Simulation summary

We ran r2SCAN on a Hg<sub>3</sub>BeS<sub>4</sub>(001) slab (I-42m, no. 121) and found that its ionisation energy is 5.78 eV.

When a CaSc<sub>2</sub>O<sub>4</sub>(130) slab (Cmcm, no. 63) is calculated with r2SCAN, the ionisation energy is 4.88 eV.